Computed values

According to r2SCAN+rVV10, Cl11 Hg5 Rb1 (space group C2/m) has a nearest neighbours (Hg–Cl) of 2.32 Å and a nearest neighbours (Rb–Cl) of 3.25 Å.